{"formula": "vanadium disilicide", "sg": "I4/mmm, #139", "case": "neutral interstitial H (Hᵢ), supercell size: 27 atoms, chemical potential limit: V-rich", "xc": "r2SCAN meta-GGA", "formation energy [eV]": 0.4}
{"formula": "Ti2CrCN2", "sg": "Immm", "case": "neutral Cr-on-Ti antisite, 30-atom cell, from the pure elements", "xc": "GGA-PBEsol", "remark": "doubtful", "formation energy [eV]": 2.5}
{"formula": "IrAsTe", "sg": "P2₁/c, #14", "case": "neutral As antisite on the Te site (As_Te), 24-atom host supercell, chemical potentials taken from the elemental phases", "xc": "GGA-PBEsol", "formation energy [eV]": 0.4}
{"formula": "Ba₂SrAg₆", "sg": "P3̄1m, #162", "case": "neutral vacant Ag site (Va_Ag), 27-atom host supercell, chemical potentials taken from the elemental phases", "xc": "MACE-MPA-0 (machine-learned potential)", "formation energy [eV]": 0.6}
{"formula": "Mn₂IrCo₃Ga₂", "sg": "P4̄m2, #115", "case": "neutral Ga antisite on the Ir site (Ga_Ir), 32-atom host supercell, chemical potentials taken from the elemental phases", "xc": "GGA-PBEsol", "formation energy [eV]": 0.9}
{"formula": "Ag₂HfCl₆", "case": "neutral vacant Ag site (Va_Ag) in a sheet, 36-atom host supercell, chemical potentials taken from the elemental phases", "xc": "GGA-PBEsol", "formation energy [eV]": 0.6}
{"formula": "Ti₄CoPt₃Si₄", "sg": "Pm, #6", "case": "neutral Ti antisite on the Pt site (Ti_Pt) (site 3 of 3), 24-atom host supercell, chemical potentials taken from the elemental phases", "xc": "BEEF-vdW", "remark": "doubtful: it includes the strain energy of another functional's geometry", "formation energy [eV]": 1.3}
{"formula": "SnSi₂", "sg": "P2/m, #10", "case": "neutral Si antisite on the Sn site (Si_Sn) (next to 2 Si and 2 Sn), supercell size: 24 atoms, chemical potential limit: Sn-rich", "xc": "MS-PBEl", "remark": "doubtful: it includes the strain energy of another functional's geometry", "formation energy [eV]": -0.5}
{"formula": "LiSr₂AgO₄", "sg": "P4/mmm, #123", "case": "neutral vacant Li site (Va_Li), 32-atom host supercell, chemical potentials taken from the elemental phases", "xc": "r2SCAN meta-GGA", "formation energy [eV]": 4.1}
{"formula": "GaAl₃N₄", "sg": "P4̄m2, #115", "case": "neutral vacant Al site (Va_Al) (site 1 of 2), 32-atom host supercell, chemical potentials taken from the elemental phases", "xc": "DFT-LDA", "remark": "doubtful: it includes the strain energy of another functional's geometry", "formation energy [eV]": 9.6}
{"formula": "InGa₃Al₃As₇", "sg": "R3m, #160", "case": "neutral Al antisite on the As site (Al_As) (site 3 of 7), 42-atom host supercell, chemical potentials taken from the elemental phases", "xc": "GGA-PBEsol", "remark": "doubtful: it relaxed to a cell whose proportions differ from the given one's by over 8%", "formation energy [eV]": 2.6}
{"formula": "BaMg₄In₈", "sg": "C2/m, #12", "case": "neutral interstitial H (Hᵢ), 26-atom host supercell, chemical potentials taken from the elemental phases", "xc": "DFT-LDA", "remark": "doubtful: it includes the strain energy of another functional's geometry", "formation energy [eV]": 0.0}
{"formula": "FeNiAs", "sg": "P31m", "case": "neutral Fe vacancy, 27-atom cell, from the pure elements", "xc": "HSE06 hybrid DFT", "remark": "not the ground state; doubtful: it includes the strain energy of another functional's geometry", "formation energy [eV]": 0.0}
{"formula": "SrSbAsO₆", "sg": "P312, #149", "case": "neutral As self-interstitial (Asᵢ), 27-atom host supercell, chemical potentials taken from the elemental phases", "xc": "r2SCAN meta-GGA", "remark": "doubtful", "formation energy [eV]": 4.6}
{"formula": "strontium scandate", "sg": "Cmcm, #63", "case": "neutral vacant O site (Va_O) (next to 4 Sc), 42-atom host supercell, chemical potentials taken from the elemental phases", "xc": "r2SCAN+D3(BJ)", "formation energy [eV]": 7.2}
{"formula": "Hf₂Pt₂InSb", "sg": "Fdd2, #43", "case": "neutral vacant In site (Va_In), 24-atom host supercell, chemical potentials taken from the elemental phases", "xc": "MACE-MPA-0 (machine-learned potential)", "formation energy [eV]": 2.6}